First-principles data

wurtzite zinc oxide, O-site S complexed with a vacant Zn site, charge -1, spin 1/2, about Cs symmetry, nucleus: Zn with 4 O at 1.90 to 2.03 Å, 4.14 Å from the atom with the most spin, mean of 2 alike by HSE06 hybrid DFT (remark: this charge is never the stable one) -> ⁶⁷Zn electric quadrupole coupling e²qQ/h -15.2 MHz, asymmetry of the EFG tensor 0.73, spin-up minus spin-down electron count in the atom's Voronoi cell 0.001 electrons, s contribution to the site's PAW-sphere spin magnetisation -0.001 electrons, Nd↑ − Nd↓ in the atom's PAW sphere 0.002 electrons
diamond cubic silicon, substitutional Zn complexed with a Co interstitial defect, charge -1, spin 1, about C3v symmetry, nucleus: Zn with 4 Si at 2.30 to 2.43 Å and 1 Co at 2.40 Å, part of the defect, 2.4 Å from the atom with the most spin by PBEsol on HSE06 geometries -> ⁶⁷Zn electric quadrupole coupling e²qQ/h -29.3 MHz, spin-up minus spin-down electron count in the atom's Voronoi cell 0.115 electrons
β-gallium oxide (space group No. 12), O-site Cl complexed with Ga-site Zn, charge +1, spin 1/2, on the Ga site with 4 O at a mean 1.84 Å and the O site with 3 Ga at a mean 1.91 Å, about C1 symmetry, nucleus: Zn with 3 O at 1.84 to 1.93 Å and 1 Cl at 2.31 Å, part of the defect, 1.93 Å from the atom with the most spin by r2SCAN on HSE06 geometries -> ⁶⁷Zn electric quadrupole coupling e²qQ/h 39.7 MHz, spin-up minus spin-down electron count in the atom's Voronoi cell 0.004 electrons
wurtzite aluminum nitride (space group No. 186), Al-site Hf complexed with Al-site Zn, charge -1, spin 1/2, about Cs symmetry, nucleus: Zn with 4 N at 2.00 to 2.05 Å, part of the defect, 3.05 Å from the atom with the most spin by PBEsol on HSE06 geometries (remark: the sign means little, as η is near 1) -> ⁶⁷Zn electric quadrupole coupling e²qQ/h -8.21 MHz